Simulation summary

RPBE run on isolated Ru adatom on Co(0001) with 25% Al in the top layer (remark: the added element's arrangement is assumed) finished: closest Co separation at the energetically most favourable adsorption site = 2.38 Å, height above the topmost atom of the clean surface at the most stable adsorption site = 1.52 Å, QTAIM (Bader) charge at the minimum-energy site = -0.17 e, magnitude of the adatom's Hirshfeld magnetic moment (spin only) at the lowest-energy site = 2.13 Bohr magnetons